First-principles data

* Nb2RuIrO8 (space group Imm2, #44), +0.5% biaxial strain in the (001) plane: PBEsol magnetic moment 0.07 μB/atom
* FePt6Ni (space group P4/mmm): HLE17 magnetic moment 0.20 μB/atom
* FeZn2InN (space group P4/mmm, #123): rMGGAC (remark: not the ground state) magnetic moment 0.58 μB/atom
* Fe2Si (space group P-3m1), +0.5% biaxial strain in the (0001) plane: MS1 (remark: doubtful) magnetic moment 0.67 μB/atom
* CoAgAl5 (space group R3m, #160): r2SCAN (remark: doubtful: two programs disagree under PBEsol) magnetic moment 0.13 μB/atom
* UPtSn (space group P-62m), +1% uniaxial strain along [1-100]: HSE06 magnetic moment 1.04 μB/atom
* CaCo2As2 (space group I4/mmm, #139): HSE03 magnetic moment 0.36 μB/atom
* CsVSe2 (space group C2/c), spins ferromagnetic: mBEEF magnetic moment 0.50 μB/atom